DFT results

crystal, space group, case, theory, remark, result
Bi₂Si₂O₇, C2/m, "indium substituting for silicon, 1 out of 6", PET-OMAD-S+D3(BJ) (machine-learned potential), -, ΔE_sub 6.1 eV
In₅GaAl₂N₄P₄, Pm, -, HSE06, -, calculated bandgap energy 0.0 eV
Sb₂SeTe₂, P2₁/m, "isolated sheet, 1-layer", r2SCAN+D3(BJ)+SOC, doubtful: it includes the strain energy of another functional's geometry, formation enthalpy -0.1 eV per atom
IrCo₂Ni intermetallic, P4/mmm, -, vdW-DF-cx, -, DOS within ~0.4 eV of E_F 1.384 states/eV per atom; spin polarization near the Fermi level -22.01 %; maximum site-projected spin moment 1.638 Bohr magnetons
La₂Au₃Cu intermetallic, Pmm2, "nickel substituting for gold (next to 3 Au), 1 out of 12", r2SCAN, -, "cell length a 3.830 Å; b-axis length 4.539 Å; c 8.022 Å; ⟨d_NN⟩ (dopant site, 3-fold coordination) 2.600 Å; change in average atomic volume -1.210 %"
Au₂InSn intermetallic, Pmmn, -, HSE06, -, DOS within ~0.2 eV of E_F 0.287 states/eV per atom
VNi₂Ge (vanadium nickel germanide), P2₁/m, "(0 1 0)-oriented surface, film 3.8 angstroms in thickness", PBEsol, -, vacuum work function 4.7 eV
BaPd₂Ga intermetallic, P6₃/mmc, "(11-20)-oriented surface, film 8.8 angstroms in thickness", r2SCAN, -, vacuum work function 3.0 eV
VSnS₄ (vanadium tin sulfide), P2₁/c, "(0 0 1)-oriented surface, film 6.2 angstroms in thickness", HSE12, -, maximum site-projected spin moment 1.236 Bohr magnetons
CaY₂Te₃ (calcium yttrium telluride), -, "film, in (010) orientation,, approx. thickness 9 Å, Sr instead of the outermost Ca", PBEsol, -, vacuum work function 2.7 eV
MgCd₂Sn₂Se₅ (magnesium cadmium tin selenide), Cm, "neutral tin vacancy (site 2 of 2), 30-atom supercell, referenced to the pure elements", rMS-RPBEl, doubtful: it includes the strain energy of another functional's geometry, formation energy E_f 0.3 eV
Ru₃CuAl₂ intermetallic, P-3m1, "(11-20)-oriented surface, film 8.4 angstroms in thickness", TM, doubtful: it includes the strain energy of another functional's geometry, surface energy σ 2.7 J/m^2
CoCu intermetallic, R-3m, "(11-20)-oriented surface, film 6.2 angstroms in thickness", r2SCAN, -, DOS within ~0.2 eV of E_F 0.578 states/eV per atom; spin polarization near the Fermi level -49.33 %; maximum site-projected spin moment 2.100 Bohr magnetons
InSbTe₄, C2/m, "(0 1 0)-oriented surface, film 8.6 angstroms in thickness", PBEsol, -, mean nearest-neighbour distance 2.846 Å; film thickness t from the outermost nuclear positions 7.663 Å; minimum interatomic distance 2.792 Å
beta-GaSe, -, "beryllium substituting for gallium, 1 out of 16", r2SCAN+D3(BJ), doubtful, M_tot per cell 0.222 Bohr magnetons; maximum site-projected spin moment 0.021 Bohr magnetons
Co2PtNi, I4/mmm, "(100) surface, 3.6 Å film", r2SCAN, -, calculated bandgap energy 0.0 eV
TaNb₃Zn₄ intermetallic, I4mm, -, r2SCAN+D3(BJ)+SOC, -, formation enthalpy 0.1 eV per atom
SrCoAsO₆, P312, "(11-20)-oriented surface, film 7.3 angstroms in thickness", r2SCAN+rVV10, -, maximum site-projected spin moment 1.174 Bohr magnetons
BeZn₄S₅ (beryllium zinc sulfide), R3m, "gallium substituting for zinc (site 1 of 4), 1 out of 12", r2SCAN, -, "cell length a 3.745 Å; c 46.52 Å; ⟨d_NN⟩ (dopant site, 4-fold coordination) 2.453 Å; change in average atomic volume 1.475 %"
Y₃Ir₂RhZn₃ intermetallic, P-62m, -, PET-OMAD-S (machine-learned potential), -, elastic constant C44 53.54 GPa; Poisson's ratio (Voigt–Reuss–Hill average) 0.339
LaRuSi₂ (lanthanum ruthenium silicide), P2₁/m, -, PET-MAD-S 1.6 (machine-learned potential), -, formation enthalpy -0.9 eV per atom
Ta5Nb2Co6, R-3m, "(10-11) surface, 8.4 Å film", PBEsol, -, DOS within ~0.2 eV of E_F 1.298 states/eV per atom
LaPt intermetallic, Cmcm, "neutral lanthanum-on-platinum antisite defect, supercell of 24 atoms, under lanthanum-rich conditions", r2SCAN, -, formation energy E_f 1.2 eV
NiAs-type MgSe, P63/mmc, "neutral Se vacancy, 36-atom cell, Se-rich", LDA, doubtful: it includes the strain energy of another functional's geometry, formation energy E_f 4.3 eV